Calculated properties

DD-RSH-CAM run on Zn4SeS3 (P-43m, No. 215), point defect C(i), chemically ordered alloy finished: nearest-neighbor C-S distance (charge state -2) = 1.77 Å